Simulation summary

BaSrGeS₄ (space group P2₁/m) by r²SCAN+rVV10 → B0 38 GPa